Task: estimate the r2SCAN result for nickel replacing palladium (Ni_Pd) (site 1 of 5) in Pd-Zn-Al compound Pd14ZnAl [P4/mmm] (1/28 substitution).
Answer: density of states N(E) averaged over approximately EF ± 0.4 eV 1.126 states/eV per atom